We ran vdW-DF3-opt1 on Zn2AsN3 (space group Cmc21) and found that its hole effective mass (harmonic mean over directions) is 0.913 m0.

When RbSiH2 (space group C2, monoclinic) is calculated with r2SCAN+SOC, the hole effective mass (harmonic mean over directions) is 2.247 m0.

We ran GGA-PBEsol on ZnMg3Ge4O12 (space group C2, monoclinic) and found that its hole effective mass (harmonic mean over directions) is 1.941 m0, its GH is 63.07 GPa, its VRH-averaged elastic modulus E is 161.7 GPa, its highest Γ-point phonon frequency of the simulation cell is 826.9 cm^-1, its energy relative to the composition-weighted average of MgGeO3 and ZnGeO3 in their C2/c forms is 0.378 meV atom⁻¹ and its Poisson's ratio νH in the Hill approximation is 0.281.

We ran rMGGAC on Ga2S5 (space group C2/m) (remark: doubtful) and found that its hole effective mass (harmonic mean over directions) is 0.992 m0.

We ran r²SCAN on Nb2Au4TlKS8 (space group Pm, monoclinic) and found that its hole effective mass (harmonic mean over directions) is 0.940 m0.

We ran PBEsol+SOC on GaAlK2Se4 (space group I-4, tetragonal) and found that its hole effective mass (harmonic mean over directions) is 0.604 m0.

When lithium niobate-type TiMgO3 is calculated with DFT-LDA, the hole effective mass (harmonic mean over directions) is 1.793 m0.

We ran r²SCAN on BiRuLaO6 (space group P312, trigonal) (remark: doubtful) and found that its hole effective mass (harmonic mean over directions) is 1.842 m0.

We ran mTASK on ordered InP0.6Sb0.4 (space group I-4m2, tetragonal) and found that its hole effective mass (harmonic mean over directions) is 0.127 m0.

We ran vdW-DF3-opt1 on Ag2AsPN4 (space group I-4, tetragonal) (remark: doubtful) and found that its hole effective mass (harmonic mean over directions) is 1.465 m0.

When Mg2CdZn3S6 (space group P3m1) is calculated with GGA-PBEsol (remark: doubtful), the hole effective mass (harmonic mean over directions) is 0.633 m0.

We ran GGA-PBEsol on Rb2Mg2PSb (space group P4mm) and found that its hole effective mass (harmonic mean over directions) is 0.529 m0, its GH is 16.38 GPa, its VRH-averaged elastic modulus E is 40.06 GPa, its stiffness matrix element C11 is 60.30 GPa and its stiffness matrix element C12 is 7.81 GPa.

We ran GGA-PBEsol on CdSrBaCl6 (space group Imm2, orthorhombic) (remark: doubtful) and found that its hole effective mass (harmonic mean over directions) is 1.504 m0.

We ran r2SCAN+rVV10 on ScGa2AlN4 (space group I-4) and found that its hole effective mass (harmonic mean over directions) is 2.624 m0.

When Li2TiO3 (space group Cmmm) is calculated with SCAN+rVV10, the hole effective mass (harmonic mean over directions) is 1.381 m0.

When MgCdHg2S4 (space group P3m1) is calculated with r2SCAN-L, the hole effective mass (harmonic mean over directions) is 0.271 m0.

We ran HSEsol+SOC on Ga2InBAs4 (space group Cm, monoclinic) and found that its hole effective mass (harmonic mean over directions) is 0.126 m0.

We ran r²SCAN on Rb2K2SSe (space group P4mm, tetragonal) and found that its hole effective mass (harmonic mean over directions) is 2.203 m0 and its median optical transition energy E_med is 5.927 eV.

We ran r²SCAN on Pb4SSeTe2 (space group P3m1, trigonal) and found that its hole effective mass (harmonic mean over directions) is 0.399 m0.

We ran DFT-LDA on ScGe2TaO6 (space group Amm2, orthorhombic) and found that its hole effective mass (harmonic mean over directions) is 0.774 m0.

When In2ZnCl4 (space group C2/m, monoclinic) is calculated with DFT-LDA, the hole effective mass (harmonic mean over directions) is 1.020 m0, the GH is 14.76 GPa, the VRH-averaged elastic modulus E is 38.56 GPa and the Poisson's ratio νH in the Hill approximation is 0.306.

When Ga2In5Sb7 (space group I-4m2, tetragonal) is calculated with HSE (remark: doubtful: the gap is so narrow that the bands may be inverted), the hole effective mass (harmonic mean over directions) is 0.049 m0.

When SrBi2S4 (space group R-3m) is calculated with r2SCAN+rVV10+SOC, the hole effective mass (harmonic mean over directions) is 0.594 m0.

When NaNCO (space group R3m) (at 5 GPa) is calculated with GGA-PBEsol, the hole effective mass (harmonic mean over directions) is 2.029 m0.

When Ba2Ta2O7 (space group C2/m) is calculated with r²SCAN, the hole effective mass (harmonic mean over directions) is 1.847 m0.

We ran SOGGA on Cd2Zn2SeS2Te (space group Cm, monoclinic) and found that its hole effective mass (harmonic mean over directions) is 0.210 m0.

We ran DFT-LDA on Al6GaAs7 (space group R3m, rhombohedral) and found that its hole effective mass (harmonic mean over directions) is 0.235 m0.

When LaYTl2Te4 (space group P2/m) is calculated with vdW-DF-cx, the hole effective mass (harmonic mean over directions) is 0.250 m0.

We ran DFT-LDA on Ga2CaO4 (space group Fd-3m, cubic) and found that its hole effective mass (harmonic mean over directions) is 3.352 m0, its GH is 42.45 GPa, its VRH-averaged elastic modulus E is 117.7 GPa, its stiffness matrix element C11 is 194.3 GPa and its stiffness matrix element C12 is 160.4 GPa.

We ran r2SCAN+rVV10 on Mg2SCl2 (space group P-3m1) and found that its hole effective mass (harmonic mean over directions) is 0.684 m0.

We ran mTASK on BaAg2SiTe4 (space group I222) and found that its hole effective mass (harmonic mean over directions) is 0.299 m0.

When B3N2P (space group Imm2) is calculated with SCAN+rVV10 (remark: doubtful), the hole effective mass (harmonic mean over directions) is 0.369 m0.